DFT-r2SCAN run on Ta5W(101) surface [P4/mmm, #123], 12.4 Å thick film finished: γ_surf = 3.03 J m⁻²
DFT-PBEsol run on Zr3RhPd2Al3(10-10) surface [P-62m, #189], 12.4 Å thick film finished: work function Φ = 3.83 eV
DFT-PBEsol run on Zr3O, (11-20)-oriented slab, ca. 11 Å thick, outermost zirconium exchanged for titanium finished: work function Φ = 3.33 eV
HISS run on Cs2MoOBr5(100) surface [I4mm, #107], 3.7 Å thick film finished: magnetic moment = 0.11 μ_B/atom
DFT-r2SCAN run on AlGaSb2O8 [P2, #3] finished: average electron effective mass = 0.28 mₑ
DFT-PBEsol run on CdZn2STe2 [Imm2, #44] finished: hole effective mass (harmonic mean over directions) = 0.189 mₑ, modulus of rigidity (Hill average) = 21.48 GPa, aggregate Young's modulus Y (VRH) = 56.84 GPa, VRH Poisson's ratio = 0.323, polycrystalline longitudinal sound velocity = 3.865 km/s
PET-OMat-S (machine-learned potential) run on Fe4CoNi7 [P-1, #2], neutral nickel vacancy (VNi) (site 3 of 4), 24-atom supercell, referenced to the pure elements finished: formation energy E_f = 1.82 eV
mTASK run on TiTaO4 [P21/c, #14] finished: highest spin magnetic moment among all atomic sites = 0.955 μ_B
DFT-r2SCAN run on Ir4Cu3O12 [Im-3, #204], neutral copper vacancy (VCu), 38-atom supercell, referenced to the pure elements finished: formation energy E_f = 2.01 eV
DFT-PBEsol run on Ti2CoGa3 [P63/mmc], (10-10) surface, 4.3 Å film finished: magnetic moment = 0.34 μ_B/atom
PET-OMat-S (machine-learned potential) run on TiSiGe [Pm, #6] finished: V/N = 15.4 Å^3/atom
DFT-PBEsol run on Ti3VC3(001) surface [Cmcm, #63], 10.8 Å thick film finished: work function Φ = 4.15 eV
DFT-r2SCAN run on Sc6Zn5Si [Cmmm] finished: DOS within ~0.4 eV of E_F = 0.637 states/eV per atom
DFT-HSE06 run on Ba2PtAuAl4, (010)-oriented slab, roughly 8 angstroms thick, using the ordered phase's crystallographic axes, outermost aluminum atoms replaced by gallium finished: calculated electronic band gap = 0.00 eV
DFT-HSE06 run on Hf6CuAs2 [P-62m, #189] finished: calculated electronic band gap = 0.00 eV
DFT-r2SCAN run on ZnVF5 [C2/c, #15] finished: lattice parameter along the a axis = 8.514 Å, b = 6.123 Å, unit-cell parameter c = 7.473 Å
DFT-r2SCAN run on Na2Cu2ZrS4(010) surface [C2/m, #12], 7.4 Å thick film finished: γ_surf = 0.71 J m⁻²
rev-vdW-DF2 run on Sb2SeTe2 [C2/m, #12], isolated sheet, 2 monolayers (remark: doubtful: the gap is so narrow that the bands may be inverted) finished: hole effective mass (harmonic mean over directions) = 0.219 mₑ
DFT-r2SCAN run on LaIrZn(11-20) surface [P-6m2, #187], 4.3 Å thick film finished: γ_surf = 0.89 J m⁻²
DFT-HSE06 run on Sr3MgN [R-3m, #166] finished: DOS within ~0.4 eV of E_F = 0.602 states/eV per atom
DFT-HSE06 run on Zr4BTe4(010) surface [C2/m, #12], 5.6 Å thick film (remark: doubtful: it includes the strain energy of another functional's geometry) finished: γ_surf = 1.04 J m⁻²
WC run on CaScSe2 [P4/mmm, #123] finished: DOS within ~0.2 eV of E_F = 0.436 states/eV per atom, mean carrier speed at the Fermi energy = 5.407 10⁵ m/s
rev-vdW-DF2 run on Sr4Ag(001) surface [I4/m, #87], 8.1 Å thick film (remark: doubtful) finished: DOS within ~0.2 eV of E_F = 1.014 states/eV per atom
B3PW91 run on NaHCN2 [Pbcm, #57], phosphorus on the nitrogen site (PN) (4-fold site), P doping level: 6.25% finished: calculated maximum gap around the Fermi energy = 4.658 eV, calculated energy of the lowest unoccupied state relative to the highest occupied state = 4.658 eV
rVV10 run on PtNb2Se6 [C2/m, #12] (remark: without LO-TO splitting) finished: highest-frequency Γ mode without LO–TO splitting = 273 cm⁻¹
r²SCAN+SOC run on RuRhPtAl3(010) surface [Amm2, #38], 6.2 Å thick film finished: work function Φ = 4.87 eV
DFT-r2SCAN run on TaMn(110) surface [Pm-3m, #221], 8.6 Å thick film finished: DOS within ~0.2 eV of E_F = 0.551 states/eV per atom, DOS spin polarization near E_F = -38.32 %, highest spin magnetic moment among all atomic sites = 2.863 μ_B
DFT-HSE06 run on BaPdCuSb2 [P4/nmm] (remark: doubtful: it includes the strain energy of another functional's geometry) finished: heat of formation = -0.79 eV/atom
DFT (LDA) run on D022 VAl3(100) surface, 3.7 Å thick film finished: magnetic moment = 0.37 μ_B/atom
DFT-HSE06 run on MgCu2SiSe4 [Pmn21], O substituting for Se (site 3 of 3), 1 in 16 finished: calculated maximum gap around the Fermi energy = 2.010 eV, calculated energy of the lowest unoccupied state relative to the highest occupied state = 2.010 eV
r²SCAN+SOC run on mitrofanovite Pt3Te4, vanadium on the platinum site (next to 3 Pt and 3 Te), 1 out of 12 (remark: doubtful: it includes the strain energy of another functional's geometry) finished: ΔE_sub = 0.42 eV
rMS-RPBEl run on CrZnSF5 [P1], Ga substituting for Zn (4-fold site), 1 in 4 (remark: doubtful: the run may have ended in a false, metastable or unconverged electronic or spin state) finished: calculated maximum gap around the Fermi energy = 0.956 eV, calculated energy of the lowest unoccupied state relative to the highest occupied state = 0.956 eV